Compound  Space group  Method  Density of states within about 0.4 eV of the Fermi level [states/eV per atom]
InLu3N2  P63/mmc  optPBE-vdW  0.305
Sn3Ta2Te10  P-3m1  LAK  0.439